- Ba3Cr2WO9(10-10) (P63/mmc), top layer 2 O, then Ba2Cr2O2, from the bulk band edges: HSE electron affinity 1.94 eV
- hexagonal FeInO3(10-10), top layer FeO2, then In2O2, from the bulk band edges: HSE electron affinity 3.43 eV
- CaLaFe2O6(100) (Pmn21), top layer 2 O, then 2 Fe, from the bulk band edges: HSE electron affinity 5.12 eV
- CuRuF7(101) (Imma), top layer 2 F, then 2 F and 2 F, from the bulk band edges: r²SCAN electron affinity 7.71 eV
- Ti3SnO8(011) (Immm), top layer 2 O, then 2 Ti, from the bulk band edges: r²SCAN electron affinity 5.59 eV
- rock salt lead selenide(111), top layer a half-occupied layer of Pb, then Se, from the bulk band edges: r2SCAN+rVV10 electron affinity 3.43 eV [measured: PbSe (Fm-3m): electron affinity 4.2 eV]
- yttrium metaphosphate(10-1) (P21/m), top layer 2 O, then 2 O (out of P2O2), O, 2 P (out of P2O2), PO, 2 O and 2 O, from the bulk band edges: HSE electron affinity 3.30 eV
- TiO(SO4)·H2O (P212121), (010) surface, ending in O over Ti, O, O, O, OSH2, O, O, OSH2, O, O, O, Ti, O, O, Ti, O, O, O and OSH2, from the bulk band edges: r²SCAN electron affinity 5.87 eV
- ZnAlPSe (R3m), (11-20) surface, ending in ZnAlPSe over ZnAlPSe, from the bulk band edges: HSE electron affinity 3.34 eV
- Ag2InBS4(110) (I-4), top layer S, then AgIn, from the bulk band edges: HSE electron affinity 4.09 eV
- Nb2Te3O11 (P21212), (011) surface, ending in O (out of TeO2) over O, O, Te, O, TeO (out of TeO2) and O, from the bulk band edges: HSE electron affinity 4.08 eV
- olivine-type calcium orthogermanate(110), top layer GeO, then 2 O and O, from the bulk band edges: HSE electron affinity 1.97 eV
- ordered Mg0.75Zn0.25O(111) (P4/mmm), top layer MgO, then MgO and MgO, from the bulk band edges: HSE electron affinity 0.93 eV
- Rb2PbCr2O8 (R-3m), (01-12) surface, ending in O over Rb, from the bulk band edges: HSE electron affinity 3.22 eV
- tellurium dioxide(100) (C2), top layer O, then Te, from the bulk band edges: r²SCAN electron affinity 3.04 eV
- Ca4BiPO (I4mm), (110) surface, ending in half a plane of Ca over Ca2BiPO, from the bulk band edges: HSE electron affinity 1.00 eV
- strontium disulfide(112) (I4/mcm), top layer S, then Sr2S2, from the bulk band edges: r²SCAN electron affinity 2.33 eV
- ordered AgBSe0.5S1.5(001) (C2), top layer S, then B, from the bulk band edges: r²SCAN electron affinity 3.73 eV
- LaGaTiO5 (C2/c), (110) surface, ending in O over LaGaO, from the bulk band edges: r²SCAN electron affinity 2.48 eV
- anorpiment (arsenic(III) sulfide) (P-1), (001) face, top layer S, then As, S, As, S and S, from the bulk band edges: r2SCAN+rVV10 electron affinity 3.69 eV
- MnMo2F12(011) (P-1), top layer F, then F and F, from the bulk band edges: HSE electron affinity 6.21 eV
- Mg2InSbN4(010) (Pmn21), top layer Mg2N2, then InSbN, from the bulk band edges: r²SCAN electron affinity 3.74 eV
- lead(II) arsenate(10-14) (R-3m), top layer O, then 2 O, As and Pb, from the bulk band edges: HSE electron affinity 3.62 eV
- Ca4PdO6 (R-3c), (10-11) surface, ending in Ca over O, from the bulk band edges: r²SCAN electron affinity 2.49 eV
- sulphur trioxide(10-1) (P21/c), top layer O, then S, from the bulk band edges: r2SCAN+rVV10 electron affinity 3.59 eV
- Na2Mg2NiH6(100) (Pnma), top layer 2 H, then Na, from the bulk band edges: HSE electron affinity 1.26 eV
- rock salt manganese(II) oxide(210) (Fm-3m), top layer MnO, then MnO, from the bulk band edges: HSE electron affinity 1.90 eV
- magnesium thiogallate(010) (C2/c), top layer MgS2, then Ga2S2, from the bulk band edges: r²SCAN electron affinity 3.51 eV
- Ag2HgSiTe2Se2(100) (C2), top layer Ag, then Te, from the bulk band edges: r2SCAN+rVV10 electron affinity 4.37 eV
- CaFe5O7(001) (Cmcm), top layer O, then Fe, from the bulk band edges: r2SCAN+U electron affinity 3.86 eV
- alpha-NaFeO2-type KBiSe2(10-11), top layer a half-occupied layer of Bi, then Se, from the bulk band edges: r2SCAN+rVV10 electron affinity 3.24 eV
- Cu3VSeS3(02-21) (R3m), top layer 3 Cu, then S, from the bulk band edges: r²SCAN electron affinity 4.78 eV